First-principles data

Calculations on O_i near the a-Al2O3/bixbyite In2O3(001) interface (0.0 Å into the amorphous Al2O3 from interface 2, bonded to 2 Al + 1 O at charge +2, bonded to 4 In at charge -2) with HISS (remark: one site in one model; one charge is only metastable; its depth differs with its charge; the same calculation in HSE06 missed its lab check) yield a charge-transition level (0/-1) above the valence band edge of bixbyite In2O3 of 3.72 eV.